* Sr5Bi2O2 (P4/mmm), Sc substitutional on Sr (ScSr) (12-fold site), sublattice concentration 1/20: DFT-PBEsol (remark: doubtful) total magnetization of the cell 0.500 μB, max. atomic spin moment m_s 0.116 μB
* Sn6GeSi5 (Pm), neutral Si antisite on the Sn site (SiSn) (site 5 of 6), relative to the pure elements, supercell of 24 atoms: DFT-PBEsol energy of formation 0.04 eV
* zinc blende BeSe, Ru substitutional on Be (RuBe), sublattice concentration 1/27: DFT-PBEsol (remark: doubtful) calculated largest gap near E_F 0.512 eV [measured: undoped BeSe (F-43m): band gap = 4.2 eV]
* Sr2Pt4NiSi3 (P-4m2), neutral vacant Si site (VSi) (4-fold site), supercell of 30 atoms: DFT-r2SCAN average DOS within approximately ±0.4 eV of the Fermi level 0.588 states/eV per atom
* TiTaSn4 (I4/mcm), Nb substitutional on Ti (NbTi), sublattice concentration 1/4: PBEsol+DMFT largest long-lived d-shell local moment in the paramagnetic state 0.370 μB, largest instantaneous d-electron local moment 1.778 μB
* La2CuGa4Al3 (C222), Ni substituting for Al (5-fold site), 1 in 9: DFT-HSE06 average DOS within approximately ±0.4 eV of the Fermi level 0.238 states/eV per atom
* Ti5Co4Al (P4/mmm): EAM (force field) (remark: doubtful: it relaxed to a cell whose proportions differ from the given one's by over 8%) lowest ω_opt(Γ) (< 0 if imaginary) 59.70 cm⁻¹
* Rh2O3(II)-type Fe2O3 (Pbcn), Se substitutional on O (SeO) (site 1 of 2), sublattice concentration 1/24: DFT-r2SCAN (remark: doubtful: the run may have ended in a false, metastable or unconverged electronic or spin state) total magnetization of the cell 71.99 μB
* MoN (P63/mmc): DFT-HSE06 (remark: doubtful: the average over energy may be far from the value at the Fermi level itself, and can even change the other way) average DOS within approximately ±0.4 eV of the Fermi level 0.293 states/eV per atom
* PtPd2Ge4 (R-3m), (11-20) surface plane, 9.8 Å thick: DFT-PBEsol electron work function 4.71 eV
* Ag5In (P-62m), Pb substitutional on In (PbIn), sublattice concentration 1/6: vdW-DF2 average DOS within approximately ±0.4 eV of the Fermi level 0.287 states/eV per atom
* BaCuAs (P213): DFT-r2SCAN cell volume per atom 25.1 Å^3/atom
* FeCoNi (Pnma), (001) surface plane, 7.4 Å thick: DFT-PBEsol surface energy 2.72 J/m²
* B11 TiAg (P4/nmm), Co substituting for Ag, 1 in 16: mBEEF (remark: doubtful: it includes the strain energy of another functional's geometry) substitution energy E_sub 0.79 eV
* SnS (P4/nmm), (001) surface plane, 23.0 Å thick: DFT-HSE06 conduction band minimum below the vacuum level 3.37 eV [measured: SnS (Pnma): electron affinity = 3.65 eV (single crystal, 300 K, XPS and IPES)]
* La10Ge3As3 (P31m), neutral vacant La site (VLa) (next to 3 As, 3 Ge and 8 La), supercell of 48 atoms: v2-sregTM average DOS within approximately ±0.4 eV of the Fermi level 0.959 states/eV per atom
* MgY2Ag, (110)-oriented slab, thickness: approx. 10 Å: DFT-PBEsol average DOS within approximately ±0.2 eV of the Fermi level 1.093 states/eV per atom
* VOF3 (Cmc21), two-dimensional structure, 1-layer-thick film: PET-OMAD-S+D3(BJ) (machine-learned potential) energy of cleavage 0.23 J/m²
* Mo2V2S3Te5 (P3m1), neutral S vacancy (site 2 of 3), 36-atom cell: DFT-HSE06 average DOS within approximately ±0.4 eV of the Fermi level 0.088 states/eV per atom, spin polarisation near the Fermi level 36.48 %, total magnetization of the cell 8.006 μB, max. atomic spin moment m_s 1.863 μB
* PdCrO4 (Cmmm): AM05 (remark: doubtful: it includes the strain energy of another functional's geometry) formation energy -1.15 eV atom⁻¹
* Nb3VGa2C2 (P3m1), (11-20) surface plane, 6.1 Å thick: DFT-r2SCAN calculated band gap E_g 0.00 eV
* rock salt HfC, Pt substitutional on Hf (PtHf), sublattice concentration 1/16: optPBE-vdW substitution energy E_sub 5.02 eV
* Ba5Sr5Mg2 (C2/m), Na substituting for Sr (13-fold site), 1 in 15: DFT-HSE06 substitution energy E_sub 0.17 eV
* Ca2BiS (R-3m), O substitutional on S (OS), sublattice concentration 1/7: DFT-PBEsol substitution energy E_sub -1.14 eV